Q: What does DFT-PBEsol give for GeSiO$_4$ in #20?
A: The calculated bandgap is 4.15 eV.

Q: What does DFT-r2SCAN give for the (100) facet of In$_4$CuAg in #97 (6.8 Å film)?
A: The electron work function is 4.24 eV.

Task: estimate the PW91 result for an isolated sheet of AgBP$_2$S$_6$ in #5 (2 layers).
Answer: EA 4.50 eV

Q: What does r2SCAN+D3(BJ) give for a (001)-oriented slab of Cu (about 7 Å thick, with Sn for the outermost Cu)?
A: The electron work function is 3.81 eV.

Q: What does r2SCAN+D3(BJ) give for an isolated sheet of GaInS$_2$ in #164 (2 layers)?
A: The EA is 4.17 eV.

Task: estimate the PBE+D3(BJ) result for a Se dopant on an I site in InVP₂I₂ in P6̄m2, No. 187 (1 out of 8).
Answer: a 3.748 Å, unit-cell edge length c 12.28 Å, doped-site bond distance d$_{avg}$, averaged over the 3 nearest neighbours 2.701 Å and relative change in mean atomic volume -1.055 %

Task: estimate the DFT (LDA) result for the point defect V$_\text{S}^{0}$ (5-fold site) in covellite CuS in #194 (36-atom cell, S-rich) (remark: doubtful: it includes the strain energy of another functional's geometry).
Answer: formation enthalpy 3.56 eV

Task: estimate the DFT-PBEsol result for NbB$_2$ in #65.
Answer: mean density of states in a window of roughly ±0.4 eV centred on E$_F$ 0.324 states/eV per atom, direction-averaged Drude plasma frequency 8.503 eV and ρ$_{0λ}$ averaged over transport directions 6.080 10⁻¹⁶ Ω m²

Task: estimate the DFT-r2SCAN result for the (001) surface of HfTiO4 in C2/m (13.1 Å film).
Answer: EA 3.39 eV

Task: estimate the DFT-PBEsol result for Bi$_2$In$_2$Ni$_3$ in #12.
Answer: mean density of states in a window of roughly ±0.2 eV centred on E$_F$ 0.516 states/eV per atom

Q: What does DFT (LDA) give for the (11-20) surface of TaMoC2 in P-6m2 (5.9 Å film)?
A: The electron work function is 4.42 eV.

Task: estimate the DFT-PBEsol result for K2AgSbCl6 in Fm-3m.
Answer: relative permittivity ε$_r$ (electronic contribution, averaged over directions) 4.723, zero-frequency electronic refractive index (directional average) 2.173 and Δn (n$_e$ − n$_o$) 0.000

Task: estimate the DFT-r2SCAN result for the (010) surface of brookite TiO2 in Pbca (9.3 Å film).
Answer: calculated minimum direct energy gap 3.006 eV
Measurements on bulk TiO2 (brookite, Pbca) find a band gap of 3.2 eV.

Q: What does revPBE+D3(BJ) give for the point defect V$_\text{Zn}^{0}$ in Al$_3$GaZn$_2$O$_8$ in #166 (28-atom cell)?
A: The net spin magnetic moment per cell is 2 μB and the maximum spin magnetic moment on a single atom is 0.444 μB.

Q: What does DFT-PBEsol give for CsLaSi4 in C2221?
A: The mean density of states in a window of roughly ±0.4 eV centred on E$_F$ is 0.330 states/eV per atom.

Task: estimate the DFT (LDA) result for a neutral Tl interstitial in TlAlPAs in P3m1 (36-atom cell).
Answer: calculated HOMO-LUMO gap 0.000 eV